With PBEsol on r²SCAN geometries, we obtain for an Mg atom occupying an Ti site in amorphous Ti42C17N41 (mean over sites) (remark: not checked against measurements; a learned potential made the glass; only 2 sites gave a value; sites were chosen for an easy hop of the host's atom) an Eb(solute–V_Ti), neighbouring pair, positive for attraction of 0.29 eV and a vacancy-assisted diffusion activation energy measured from the Ti self-diffusion value (difference of migration barriers, less the binding to the vacancy) of -1.44 eV.

With PBEsol on r²SCAN geometries, we obtain for Cu on Ti's site in amorphous Ti47N33O20 (mean over sites) (remark: not checked against measurements; a learned potential made the glass; only 1 site gave a value; sites were chosen for an easy hop of the host's atom) an Eb(solute–V_Ti), neighbouring pair, positive for attraction of -0.32 eV.